crystal, space group, case, functional, remark, ΔE_f [eV atom⁻¹]
ZrSnSe4, P2/m, -, DFT-HSE06, doubtful: it includes the strain energy of another functional's geometry, -0.91
CoPd4In5, P4/mmm, -, BEEF-vdW, -, -0.34
Cu2Pb3Se3Te2, R-3m, -, DFT-PBEsol, -, -0.15
InGaSbAs, Pmm2, -, PET-OMAD-S (machine-learned potential), -, -0.14
Li5PO5, C2/m, -, RPA@r²SCAN, -, -2.17
Ti4MoWNi2, P4/mmm, -, DFT-HSE06, -, -0.20
CuZnSi2O6, P3m1, -, DFT (LDA), doubtful: it includes the strain energy of another functional's geometry, -1.79
In4P2BiSb, Pm, Pm order with 50% unlike pairs, LAK, doubtful: it includes the strain energy of another functional's geometry, -0.26